Crystal	Symmetry	Method	Density of states within about 0.4 eV of the Fermi energy [states/eV per atom]
SnSTe	P3m1	r²SCAN+D3(BJ)	0.249